Calculated properties

We ran HSE06 on r2SCAN geometries on substitutional Mg on the Si site at the C core of the Lomer edge dislocation in carborundum (No. 216) (Burgers vector 1/2⟨110⟩, line along ⟨110⟩, glide plane (001), core structure: 5/7 ring, one defect per 12.3 Å of line) (remark: the same calculation in r2SCAN missed its lab check in Si; the crystal between the cell's cores is strongly sheared) and found that its binding energy to the dislocation in charge state -1 (positive = attractive) is 2.45 eV and its binding energy to the dislocation in charge state -2 (positive = attractive) is 2.58 eV.
When substitutional N on the As site at the As-core 90° Shockley partial in gallium monoarsenide (No. 216) (Burgers vector 1/6⟨112⟩, line along ⟨110⟩, glide plane (111), core structure: glide set, with the double-period reconstruction, one defect per 16.0 Å of line) is calculated with r2SCAN (remark: this method missed its lab check in Si), the dislocation binding energy for a Fermi level 0.2 eV above the valence band maximum, positive if attractive is 0.89 eV and the dislocation binding energy for a Fermi level 0.82 eV above the valence band maximum, positive if attractive is 1.56 eV.
We ran dielectric-dependent r2SCAN hybrid on r2SCAN geometries on interstitial H at the core of the 30° Shockley partial dislocation with In core atoms in indium monophosphide (No. 216) (Burgers vector 1/6⟨112⟩, line along ⟨110⟩, glide plane (111), core structure: glide set, with its core atoms paired along the line, one defect per 16.7 Å of line) (remark: the same calculation in r2SCAN missed its lab check in Si; includes the potential of a charged line, which depends on the cell) and found that its binding energy to the dislocation in charge state +1 (positive = attractive) is 1.29 eV.
We ran HSE06 on r2SCAN geometries on Pd_i at the core of the undissociated screw dislocation in elemental silicon (No. 227) (Burgers vector 1/2⟨110⟩, line along ⟨110⟩, core structure: glide set, reconstructed with a double period, one defect per 15.4 Å of line) (remark: the same calculation in r2SCAN missed its lab check) and found that its dislocation binding energy for a Fermi level 0.22 eV above the valence band maximum, positive if attractive is 1.14 eV and its dislocation binding energy for a Fermi level 0.95 eV above the valence band maximum, positive if attractive is 1.14 eV.
When interstitial Ni at the P core of the 60° perfect dislocation in gallium monophosphide (No. 216) (Burgers vector 1/2⟨110⟩, line along ⟨110⟩, glide plane (111), core structure: glide set, with a 5/7 ring and a single period, one defect per 15.4 Å of line) is calculated with r2SCAN (remark: this method missed its lab check in Si), the dislocation binding energy for a Fermi level 0.38 eV above the valence band maximum, positive if attractive is 1.69 eV and the dislocation binding energy for a Fermi level 1.11 eV above the valence band maximum, positive if attractive is 1.37 eV.
When interstitial H at the 30° Shockley partial in C (Fd-3m) (Burgers vector 1/6⟨112⟩, line along ⟨110⟩, glide plane (111), core structure: glide set, with its core atoms paired along the line, one defect per 10.1 Å of line) is calculated with dielectric-dependent r2SCAN hybrid on r2SCAN geometries (remark: the same calculation in r2SCAN missed its lab check in Si; the core shifts or is rebuilt, so it depends on the defects' spacing), the binding energy to the dislocation in charge state 0 (positive = attractive) is 3.20 eV.
When Pb_Ge at the 90° Shockley partial in germanium (No. 227) (Burgers vector 1/6⟨112⟩, line along ⟨110⟩, glide plane (111), core structure: glide set, with the double-period reconstruction, one defect per 16.1 Å of line) is calculated with r2SCAN (remark: this method missed its lab check in Si), the binding energy to the dislocation in charge state 0 (positive = attractive) is 0.51 eV.
When substitutional Fe on the B site at the B-core 90° Shockley partial in boron monoarsenide (No. 216) (Burgers vector 1/6⟨112⟩, line along ⟨110⟩, glide plane (111), core structure: glide set, with the double-period reconstruction, one defect per 13.5 Å of line) is calculated with r2SCAN (remark: this method missed its lab check in Si), the binding energy to the dislocation in charge state +1 (positive = attractive) is 1.59 eV and the binding energy to the dislocation in charge state 0 (positive = attractive) is 1.59 eV.
When substitutional Fe on the Ta site at the 1/2⟨111⟩ edge dislocation in elemental tantalum (No. 229) (Burgers vector 1/2⟨111⟩, line along ⟨112⟩, glide plane (110), one defect per 8.0 Å of line) is calculated with PBEsol (remark: the same calculation in r2SCAN missed its lab check), the segregation energy to the dislocation, sign chosen so that positive means attraction is 0.83 eV.
When Na on Al's site at the threading mixed (a+c) dislocation in AlN (P63mc) (Burgers vector 1/3⟨11-23⟩, line along [0001], glide plane (1-100), lowest core structure found, one defect per 10.0 Å of line) is calculated with HSE06 on r2SCAN geometries (remark: the same calculation in r2SCAN missed its lab check in Si; may not be converged with the cell's size), the dislocation binding energy for a Fermi level 1.35 eV above the valence band maximum, positive if attractive is 4.76 eV and the dislocation binding energy for a Fermi level 4.15 eV above the valence band maximum, positive if attractive is 2.85 eV.